Simulation summary

r²SCAN gives L12 ScPt3 [Pm-3m] (+4.5% uniaxial strain along [001]) a density of states within about 0.2 eV of the Fermi level of 0.674 states/eV per atom, a mean Fermi velocity of 3.926 10⁵ m/s, an energy relative to the unstrained cell of 19.74 meV/atom and a uniaxial stress, positive in tension of 9.080 GPa.
PBE predicts that rock-salt HfC [Fm-3m] has a density of states within about 0.2 eV of the Fermi level of 0.136 states/eV per atom.
AM05 predicts that LuBr₂ [Fm3̄m] has a density of states within about 0.2 eV of the Fermi level of 0.869 states/eV per atom and a mean Fermi velocity of 3.605 10⁵ m/s.
BLYP gives TiWCo6 [P-6m2] a density of states within about 0.2 eV of the Fermi level of 0.921 states/eV per atom.
rev-vdW-DF2 gives LiCd2P2 [I4/mmm] a density of states within about 0.2 eV of the Fermi level of 0.388 states/eV per atom.
PBEsol predicts that AuGa2 [Fm-3m] has a density of states within about 0.2 eV of the Fermi level of 0.308 states/eV per atom, a mean Fermi velocity of 11.17 10⁵ m/s, a Drude plasma energy (mean over directions) of 7.634 eV and a resistivity times mean free path, ρλ (mean over directions) of 10.26 10⁻¹⁶ Ω m².
r²SCAN predicts that TiAl3 [Cmmm] has a density of states within about 0.2 eV of the Fermi level of 0.490 states/eV per atom, a mean Fermi velocity of 4.802 10⁵ m/s, a Drude plasma energy (mean over directions) of 5.352 eV and a resistivity times mean free path, ρλ (mean over directions) of 11.92 10⁻¹⁶ Ω m².
r²SCAN predicts that Mo2AsB [P-6m2] (on the lattice of Mo2AsP) has a density of states within about 0.2 eV of the Fermi level of 0.463 states/eV per atom and a mean Fermi velocity of 3.925 10⁵ m/s.
LDA predicts that B2 LiAg has a density of states within about 0.2 eV of the Fermi level of 0.293 states/eV per atom.
PBEsol predicts that hcp Y [P63/mmc] has a density of states within about 0.2 eV of the Fermi level of 1.947 states/eV per atom, a mean Fermi velocity of 2.589 10⁵ m/s, a Drude plasma energy (mean over directions) of 4.121 eV, a Drude plasma energy (in the basal plane) of 3.478 eV, a Drude plasma energy (along c) of 5.173 eV and a resistivity times mean free path, ρλ (mean over directions) of 9.939 10⁻¹⁶ Ω m².
LDA gives tantalum phosphide (TaP) [P6₃/mmc] a density of states within about 0.2 eV of the Fermi level of 0.445 states/eV per atom.
PBE+D3 predicts that infinite-layer CaCuO₂ (at 20 GPa) has a density of states within about 0.2 eV of the Fermi level of 0.170 states/eV per atom and a mean Fermi velocity of 6.721 10⁵ m/s.
When unstrained NbC (B1, Fm-3m) is measured, the shear modulus is 188 GPa (300 K). When unstrained NbC (Fm-3m) is measured, the Young's modulus is 580 GPa. r²SCAN predicts that NbC [P63/mmc] (on the lattice of NbN) has a density of states within about 0.2 eV of the Fermi level of 0.516 states/eV per atom, a shear modulus (Hill average) of 131.8 GPa, a Young's modulus (Hill average) of 353.4 GPa, an elastic constant C11 of 653.4 GPa, an elastic constant C12 of 256.8 GPa and an elastic constant C13 of 216.0 GPa.
Experiment gives Rb (Im-3m) a plasma energy of 3.65 eV (from optical plasma edge, core polarisation neglected). PBE gives rubidium (Rb) [Im3̄m] a density of states within about 0.2 eV of the Fermi level of 0.899 states/eV per atom, a mean Fermi velocity of 7.389 10⁵ m/s, a Drude plasma energy (mean over directions) of 3.739 eV and a resistivity times mean free path, ρλ (mean over directions) of 25.67 10⁻¹⁶ Ω m².
r²SCAN predicts that PtAgCu₂ [I4̄m2] has a density of states within about 0.2 eV of the Fermi level of 0.325 states/eV per atom, a mean Fermi velocity of 8.009 10⁵ m/s, a shear modulus (Hill average) of 33.23 GPa, a Young's modulus (Hill average) of 93.46 GPa, an elastic constant C11 of 180.9 GPa and an elastic constant C12 of 165.9 GPa.
r²SCAN predicts that CsCl-type YZn (ε_biax = +2% in the (001) plane) has a density of states within about 0.2 eV of the Fermi level of 0.887 states/eV per atom, a mean Fermi velocity of 3.821 10⁵ m/s, a Drude plasma energy (mean over directions) of 4.462 eV, a Drude plasma energy (in the basal plane) of 4.539 eV, a Drude plasma energy (along c) of 4.306 eV and a resistivity times mean free path, ρλ (mean over directions) of 11.53 10⁻¹⁶ Ω m².
r²SCAN predicts that MoRu₂Al [Fm3̄m] has a density of states within about 0.2 eV of the Fermi level of 0.910 states/eV per atom, a mean Fermi velocity of 2.556 10⁵ m/s, a shear modulus (Hill average) of 97.80 GPa, a Young's modulus (Hill average) of 260.9 GPa, an elastic constant C11 of 356.8 GPa and an elastic constant C12 of 214.7 GPa.
r²SCAN predicts that BP [P63/mmc] has a density of states within about 0.2 eV of the Fermi level of 0.249 states/eV per atom, a mean Fermi velocity of 11.06 10⁵ m/s and an energy relative to the zinc blende structure of 1361 meV/atom.
PBE gives Ir3Cu [P-6m2] a density of states within about 0.2 eV of the Fermi level of 1.137 states/eV per atom and a mean Fermi velocity of 3.861 10⁵ m/s.
r²SCAN predicts that Hf₂TiSi₃ [P3̄m1] (remark: doubtful) has a density of states within about 0.2 eV of the Fermi level of 0.204 states/eV per atom.
As measured, unstrained Zn (P63/mmc) has a plasma energy of 10.01 eV. r²SCAN gives hcp Zn [P63/mmc] (+3% biaxial strain in the (11-20) plane) a density of states within about 0.2 eV of the Fermi level of 0.196 states/eV per atom, a mean Fermi velocity of 14.54 10⁵ m/s, a Drude plasma energy (mean over directions) of 8.924 eV, a resistivity times mean free path, ρλ (mean over directions) of 9.905 10⁻¹⁶ Ω m², an energy relative to the unstrained cell of 14.68 meV/atom and a mean in-plane stress, positive in tension of 5.068 GPa.
PBE predicts that rock-salt titanium monocarbide (ε_biax = +1.6% in the (110) plane) has a density of states within about 0.2 eV of the Fermi level of 0.150 states/eV per atom, a Drude plasma energy (mean over directions) of 3.603 eV and a resistivity times mean free path, ρλ (mean over directions) of 23.71 10⁻¹⁶ Ω m².
PBE gives B32 LiZn a density of states within about 0.2 eV of the Fermi level of 0.300 states/eV per atom, a mean Fermi velocity of 10.30 10⁵ m/s, a Drude plasma energy (mean over directions) of 8.014 eV and a resistivity times mean free path, ρλ (mean over directions) of 8.334 10⁻¹⁶ Ω m².
PBE gives yttrium hexaboride (YB₆) [Pm3̄m] (ε_biax = +1.5% in the (001) plane) a density of states within about 0.2 eV of the Fermi level of 0.127 states/eV per atom.